CrO6PdSr3 (No. 15) by PBE+U -> lattice constant a 9.441 Å, lattice constant b 9.796 Å, lattice constant c 6.793 Å, β of the conventional cell 92.00 °
MoSiZr (No. 189), at 3 GPa by DFT-PBEsol -> lattice constant a 6.984 Å, lattice constant c 3.451 Å, density 7.356 g/cm³, mean distance to the nearest neighbour 2.607 Å